Computed values

- reaction Ru(cymene)(chd)* → Ru(cyclo[C(C(CH3)2)CHCHC(CH3)CHCH])(chd)* + H* on Ru(0001) precovered with 5.7 CO per nm², 1.59 nm² cell, chd: 1,3-cyclohexadiene, cymene: p-cymene: harmonic transition-state theory on r2SCAN+rVV10//rev-vdW-DF2 (remark: the same calculation in rev-vdW-DF2 missed its lab check on clean surfaces' barriers; may be too fast, as any rise to the separated fragments isn't counted) log10 of the forward rate constant in s⁻¹ (200 °C) 8.6, log10 of the forward rate constant in s⁻¹ (300 °C) 9.4, log10 of the forward rate constant in s⁻¹ (400 °C) 10.0
- dissociation of adsorbed PH2 into adsorbed PH and H on the Al/Ru-terminated RuAl(110) surface: harmonic transition-state theory on optB88-vdW//rev-vdW-DF2 (remark: the same calculation in rev-vdW-DF2 missed its lab check on barriers; the saddle is mainly another motion than the bond's breaking) log10 of the forward rate constant in s⁻¹ (200 °C) 8.9, log10 of the forward rate constant in s⁻¹ (300 °C) 9.7, log10 of the forward rate constant in s⁻¹ (400 °C) 10.2, log10 of the backward rate constant in s⁻¹ (300 °C, per site at unit coverages) 6.1